{"formula": "Si2CN4", "sg": "Aea2, no. 41", "case": "Co_C center", "xc": "r²SCAN", "minimum Co–N interatomic distance in charge state 0 [Å]": 1.67, "displacement of Co from the lattice site in charge state 0 [Å]": 1.07, "minimum Co–N interatomic distance in charge state -2 [Å]": 1.70, "displacement of Co from the lattice site in charge state -2 [Å]": 0.59, "minimum Co–N interatomic distance in charge state -3 [Å]": 1.72, "displacement of Co from the lattice site in charge state -3 [Å]": 1.19}